Simulation summary

formula & symmetry & system & functional & remark & result \\
\hline
Ge(111) surface with each topmost Ge atom bonded to one H atom & - & etch step (*Ge)SiH3 + HF(g) + H2O(g) → *GeH + H2O(g) + SiH3F(g) (HF breaking the last Si-Ge back bond, with H2O as the proton's relay), 1.25 nm² surface cell & r2SCAN+rVV10 & its k-points omit Γ, so the gap may be too wide & energy of the highest occupied state of the initial slab, referenced to vacuum -4.67 eV; lowest unoccupied orbital energy of the initial slab on the absolute vacuum scale -3.19 eV; position of the slab's highest occupied electronic level after the step and loss of any gaseous product (vacuum level set to zero) -4.69 eV; E_LUMO − E_vac of the slab (after the step, any gaseous product desorbed) -3.20 eV \\
cubic Al4Sb3As & No. 215 & Re on the Al site (ReAl), ordered structure, atoms exchanged with the bulk elements & HSE06 & a hybrid suits this metal reservoir poorly; not checked against measurements & formation energy ΔEf with the Fermi level at the center of the bandgap 3.80 eV; favored charge state for the Fermi level at the gap center 0.00 e; defect formation energy ΔHD,q (q = +1, EF = EV) 3.44 eV; defect formation energy ΔHD,q (q = 0, EF = EV) 3.80 eV; defect formation energy ΔHD,q (q = -1, EF = EV) 5.01 eV \\
Si(100)-(2×1), with one H on each dimer atom & - & etch step (*Si)2(*SiH)CF + HF(g) → (*Si)2CHF + *SiHF (HF breaking the C-Si dimer bond; C in place of the reacting Si atom), 1.18 nm² cell & r2SCAN+rVV10 & this method missed its lab check on barriers & forward barrier from the adsorbed state 1.73 eV \\
α-cristobalite SiO2(101) slab with single (Q3) silanols at a coverage of 4.9 nm⁻² & - & surface O atom (bonded to H and Si, and to Ga of the adsorbate; donating an H bond to O; 0.1 Å below the adsorbate-free surface's top heavy atom) beside the adsorbed product of the step O-Ga(NMe2)2* + H → O-Ga(NMe2)(NMeCH2)* + H2 (earlier: Ga(NMe2)3 monomer binds at O-H and loses NMe2 as HNMe2), θ = 0.61 nm⁻² & PBEsol ΔSCF on r2SCAN+rVV10 geometries & its lab check passed, but had no case like this; the product may have lower forms & BE(O 1s) relative to E_vac of the surface prior to adsorption (single-line experimental calibration) 539.53 eV; oxygen 1s core-electron binding energy shift (ΔCEBE) from the same level in the substrate 1.59 eV \\